DFT results

ScxMn1−xB2 (x = 0.25) in P6/mmm, #191, statistically disordered mixed crystal; DFT (r2SCAN); formation energy from the elements -0.45 eV per atom
NiV3O8 in P1; r2SCAN+U; formation energy from the elements -2.15 eV per atom
zincblende AlAs; DFT (r2SCAN); formation energy from the elements -0.63 eV per atom [measured: formation enthalpy -120 kJ/mol]
KVO2(SO4)·3H2O in P21, #4; DFT (r2SCAN); formation energy from the elements -1.56 eV per atom
LuxBi1−xVO4 (x = 0.25) in I41/amd, #141, statistically disordered mixed crystal; DFT (r2SCAN); formation energy from the elements -2.39 eV per atom
MoS2 in P63/mmc, #194; r2SCAN+rVV10; formation energy from the elements -0.97 eV per atom [measured: formation enthalpy -276.1 kJ/mol (single crystal, 298 K)]
BaRhGa in P4/nmm; r2SCAN+rVV10; formation energy from the elements -0.64 eV per atom
In4Ba3O9 in R32, #155; DFT (r2SCAN); formation energy from the elements -2.24 eV per atom
SrZr4(PO4)6 in R-3; DFT (r2SCAN); formation energy from the elements -3.03 eV per atom
HfxTi1−xS3 (x = 0.633) in P21/m, #11, statistically disordered mixed crystal; r2SCAN+rVV10; formation energy from the elements -1.30 eV per atom
InxGa1−xSe (x = 0.375) in R3m, #160, statistically disordered mixed crystal; r2SCAN+rVV10; formation energy from the elements -0.66 eV per atom
Be2SnGeAs4 in I-4; DFT (r2SCAN); formation energy from the elements -0.24 eV per atom
GaAg9S6 in P1, #1; DFT (r2SCAN); formation energy from the elements -0.25 eV per atom [measured: GaAg9S6 (phase not stated): formation enthalpy -393.9 kJ/mol (298 K, EMF)]
Hf2YN3 in P-3m1, #164; DFT (r2SCAN); formation energy from the elements -1.94 eV per atom
MoNBr3 in P-1, #2; r2SCAN+rVV10; formation energy from the elements -0.53 eV per atom
SrxCa1−xWO4 (x = 0.25) in I41/a, #88, statistically disordered mixed crystal; DFT (r2SCAN); formation energy from the elements -2.87 eV per atom
Nb1−xCrx (x = 0.75) in Im-3m, #229, statistically disordered mixed crystal; DFT (r2SCAN); formation energy from the elements 0.16 eV per atom
LaCu0.5Ga0.5O3 in R-3c, random alloy; DFT (r2SCAN) (remark: The cell didn't keep the structure that is given, since the atoms of one kind of site moved 0.19 Å together, so its values are those of a distorted form); formation energy from the elements -2.60 eV per atom
TaZrTe4 in C2/m, #12; r2SCAN+rVV10; formation energy from the elements -0.70 eV per atom
Ni4MgO8 in R-3m, #166; r2SCAN+U; formation energy from the elements -1.19 eV per atom
Ta1.5Nb0.5Se3 in P21/m, random alloy; DFT (r2SCAN); formation energy from the elements -0.90 eV per atom
PbSe1−xSx (x = 0.378) in Fm-3m, #225, statistically disordered mixed crystal; r2SCAN+rVV10; formation energy from the elements -0.67 eV per atom
MnBaSi in Cmcm, #63; r2SCAN+rVV10; formation energy from the elements -0.40 eV per atom
Si0.867Tc0.133C in F-43m, random alloy; DFT (r2SCAN); formation energy from the elements -0.06 eV per atom